First-principles data

| Formula | Space group | Case | Method | Remark | Result |
|---|---|---|---|---|---|
| Au on Te's site in free-standing monolayer 2H-MoTe2 | - | - | rev-vdW-DF2 | not checked against measurements | formation energy when neutral (from fcc Au and solid Te) 2.25 eV |
| C2H6* dissociation to C2H5* + H* on the IrAl(110) surface exposing both Al and Ir | - | - | harmonic transition-state theory on r2SCAN+rVV10//rev-vdW-DF2 | the same calculation in rev-vdW-DF2 missed its lab check on barriers | decadic logarithm of the forward rate coefficient in s⁻¹ at 200 °C 7.0; decadic logarithm of the forward rate coefficient in s⁻¹ at 300 °C 7.7; decadic logarithm of the forward rate coefficient in s⁻¹ at 400 °C 8.2; log10 of the reverse rate constant in s⁻¹ at 300 °C, per site at unit coverages 6.6; log10 of the reactive sticking probability at 300 °C -4.0 |
| CH2* dissociation to CH* + H* on the NiAl(110) surface exposing both Al and Ni | - | - | rev-vdW-DF2 | - | length of the breaking C-H bond in the transition state 1.61 Å; TS imaginary mode frequency with a frozen slab (absolute value) 778 cm⁻¹; net charge on the adsorbate at the saddle point (Bader partitioning) -1.28 e; ZPE correction to E_a,fwd -0.09 eV |
| clean Mo(110) | - | reaction Ru(EtCp)(NC4H4) → C11H12NRu* + H* (by C-H scission; Ru(EtCp)(NC4H4) = (ethylcyclopentadienyl)(pyrrolyl)ruthenium), 1.12 nm² cell, gas at 10 Pa | transition-state theory on optB88-vdW//r2SCAN+rVV10 | r2SCAN+rVV10 missed its lab check on sticking probabilities; with estimated vibrations | log10 of the rate constant of the reverse reaction in s⁻¹ at 250 °C 0.1; log10 of the reactive sticking probability at 250 °C 0.0 |
| wurtzite AlN with 16.7% Sc on the cation sublattice | - | stress-free, one quasi-random Al40Sc8N48 cell | PBEsol | the same calculation in r2SCAN+rVV10 missed its lab check | ordinary component of the high-frequency dielectric tensor, E ⊥ c 4.98; out-of-plane optical dielectric constant (parallel to c) 5.25 |
| amorphous Ga2O3 | - | Ga atom (bonded to 5 O at 1.89 to 1.99 Å), defect-free, quenched sample 2 | r2SCAN | such values missed their lab check; a learned potential made the glass | NQCC C_Q for Ga-71 14.0 MHz; η_Q 0.24 |
| the coincidence interface of Cu(111) with N-terminated wurtzite AlN(000-1) | - | matched at 13:9 surface cells, rotated by 13.9°, AlN strained by -2.2% and -2.2% | r2SCAN+rVV10 | the same calculation in r2SCAN missed its lab check; an idealized interface; the clean interface may be only metastable | work of adhesion, W_ad 3.78 J m⁻²; W_sep (each side retains its interfacial atoms) 4.54 J m⁻² |
| wurtzite GaN with 8.33% Y on the cation sublattice | - | (0001) film at 0% biaxial strain, one quasi-random Ga44Y4N48 cell | LDA | the same calculation in r2SCAN+rVV10 missed its lab check | ordinary component of the high-frequency dielectric tensor, E ⊥ c 5.90; out-of-plane optical dielectric constant (parallel to c) 6.05 |
| wurtzite AlN | P63mc | vacancy of Al next to interstitial H, charge 0, spin 1, about Cs symmetry, nucleus: Al with 4 N at 1.87 to 1.89 Å, 1.87 Å from the atom with the most spin, mean of 2 alike, the higher in isotropic coupling's size of 2 such | DD-PBE0 on HSE06 geometries | - | quadrupole coupling constant C_Q(²⁷Al) 2.66 MHz; Voronoi atomic spin population ρ 0.000 electrons |
| isolated system of one neutral chromium atom and one neutral lutetium atom | - | lowest electronic state found, spin-unrestricted | scalar-relativistic MP2 | unlike r2SCAN's | number of spin-up minus spin-down electrons with the atoms 1.5 Å apart 1; number of spin-up minus spin-down electrons with the atoms 1.8 Å apart 5; number of spin-up minus spin-down electrons with the atoms 2.4 Å apart 7 |
| gaseous Co(tBu-dad)2 | - | from the crystal with space group P212121, 4 formula units per primitive cell | r2SCAN on an unrelaxed geometry taken from a crystal | - | energy of the S = 3/2 state relative to the S = 1/2 state 53 kJ/mol; energy of the S = 5/2 state relative to the S = 1/2 state 103 kJ/mol |
| silicon (100) surface in the 2×1 reconstruction with one chlorine atom bonded to each dimer atom | - | C atom (in C3H6O2; bonded to 2 O and C, and to Si of the surface) of reacted EtCOOH (inserted into a surface Si-Si bond), coverage 0.85 per nm² | r2SCAN on r2SCAN+rVV10 geometries | other products may be lower | net Bader charge of the carbon atom in the ground state 0.39 e; Bader charge of C with the core hole (hole charge included) -0.30 e; adsorbate Bader electron gain in the core-hole state (overstates charge transfer) 0.39 |
| polar orthorhombic Hf0.5Zr0.5O2 (space group 29) with cation-site Dy at 12.5% and compensating O vacancies on 3.12% of the O sublattice | - | stress-free, one quasi-random Hf14Zr14Dy4O62 cell, single domain, axis 1 the long one and 3 along the polarization as counted from fluorite | PBEsol | not checked against measurements | piezoelectric tensor component e31 0.14 C m⁻²; piezoelectric tensor component e32 -1.03 C m⁻²; piezoelectric tensor component e15 0.24 C m⁻²; piezoelectric tensor component e24 0.78 C m⁻² |
| gas-phase dissociation InMe(iPr)⁻ → In(iPr)⁻ + CH3 | - | - | ωB97M-V//ωB97X-D3(BJ) | not checked against measurements | 0 K dissociation energy 2.24 eV |
| the reaction WO2Cl2* + Al* → WO2Cl* + AlCl* on W(110) | - | - | harmonic transition-state theory on rev-vdW-DF2 | this method missed its lab check on barriers; a pose with a barely broken bond is lower; the barrier may be too low, as DFT didn't follow the whole path | common logarithm of the rate constant of the forward reaction in s⁻¹ per site, at 200 °C and unit coverages 10.7; common logarithm of the rate constant of the forward reaction in s⁻¹ per site, at 300 °C and unit coverages 11.1; common logarithm of the rate constant of the forward reaction in s⁻¹ per site, at 400 °C and unit coverages 11.4 |
| orthorhombic NiSi | Pnma, orthorhombic | MnP-type structure, axes b < a < c, in tension along [011], other stresses relaxed | PBEsol | the same calculation in r2SCAN missed its lab check; the functionals may not fail in the same way; not well converged with the k-mesh, so an early peak may not be real | ideal tensile strength (first maximum of the true stress) 9.91 GPa |
| glassy InGaZnO4 | - | Ga atom (bonded to 4 O; 3.15 Å from the defect) at interstitial H (charge -1; as H on metal; nearest metals Zn at 1.8 Å, In at 2.0 Å, Ga at 2.8 Å, Ga at 3.1 Å and In at 3.2 Å) | r2SCAN | not checked against measurements; a learned potential made the glass; usually not the lowest form at this charge; without the cell's charged background, about 0.2 eV higher per unit of positive charge; with the core hole its sign may differ | Ga 1s binding energy shift in the initial-state approximation, relative to the Ga mean in the pristine film -0.04 eV; initial-state ΔBE(Ga 1s) vs. the same atom without the defect 0.14 eV |
| rock-salt ScSe | Fm-3m | r2SCAN structure | LAK + Boltzmann transport with a constant mean free path | the same calculation in r2SCAN missed its lab check; the lattice has imaginary phonons at 295 K in one or more functionals | apparent carrier density 1/(e·abs(⟨R_H⟩)) at 295 K 3.15 ×10²² cm⁻³; μ_Hall/ℓ (T = 295 K, MFP ℓ in nm) 2.06 cm²/(V s) |
| pseudomorphic Re on monolayer MoS2 | - | - | r2SCAN+rVV10 | this method missed its lab check on wetting | wetting energy per atom for monolayer 1 (relative to unstrained bulk metal, negative if wetting is favorable) 3.71 eV; formation energy per atom of monolayer 2 relative to the unstrained bulk metal -0.24 eV; formation energy per atom of monolayer 3 relative to the unstrained bulk metal 1.02 eV; energy per unit area to cover the bare substrate with one monolayer taken from the bulk metal 6.82 J m⁻²; E_b per atom at 1 ML vs. free atoms (positive = bound) 4.25 eV |
| H interstitial near the Si4O5N2–Si(001) interface | - | 5.5 Å into the Si from interface 1, bonded to 2 Si at charge +1, bonded to 1 Si at charge -1 | TASK | one site in one model; a metastable level in HSE06; its depth differs with its charge; the same calculation in HSE06 missed its lab check | energy of the 0/-1 charge transition level above the valence-band maximum of silicon 0.66 eV |
| hydroxylated α-Al2O3(0001), with 15.3 bridging OH per nm² | - | reaction O-AlEt2* + H2O → O-AlEt(OH)* + C2H6 (co-reactant's ligand exchange; following O-H* + AlEt3 → O-AlEt2* + C2H6; the grafted Al is bonded to one O and one OH of the surface), 1.37 nm² cell | transition-state theory on HSE06-D3(BJ)//r2SCAN+rVV10 | r2SCAN+rVV10 missed its lab check on barriers | log10 k (s⁻¹) for barrier crossing from the adsorbed state, 300 °C 6.3; log10 k (s⁻¹) for barrier crossing from the adsorbed state, 400 °C 7.1 |
| restructured clean β-Si3N4(0001) after N-to-Cl exchange of 4.0 N nm⁻² at 3 Cl per N removed | - | reaction N(surface) + 3/2 Cl2(g) → 3 Cl(surface) + 1/2 N2(g), 1.50 nm² cell | RPBE//r2SCAN+rVV10 | not checked against measurements; a rebuilt layer, which a real surface needn't reach; its edge-sharing tetrahedra may be unusually reactive | mean energy change of the reaction on going from zero to this coverage -4.42 eV |
| formation of iPr-amd* and SiI3* from SiI3N(C(CH3)(NCH(CH3)2))(CH(CH3)2)* on the CoSi2(111) surface terminated by Si atoms | - | iPr-amd: N,N'-diisopropylacetamidinate | harmonic transition-state theory on rev-vdW-DF2 | this method missed its lab check on barriers | log10 of the reverse rate constant in s⁻¹ at 300 °C, per site at unit coverages -21.2; log10 of the reactive sticking probability at 300 °C -20.9 |
| amorphous InZnO_x (In/Zn = 1/3) | - | Zn atom (bonded to 4 O and 1 H; to 4 O without the defect; 1.71 Å from the defect) at interstitial H (charge -1; as H on metal; nearest metals Zn at 1.7 Å, Zn at 1.7 Å, Zn at 2.6 Å, Zn at 2.6 Å and Zn at 2.7 Å) | HSE06 on r2SCAN geometries | such values missed their lab check; a learned potential made the glass; usually not the lowest form at this charge | ⁶⁷Zn quadrupolar coupling constant C_Q -21.9 MHz |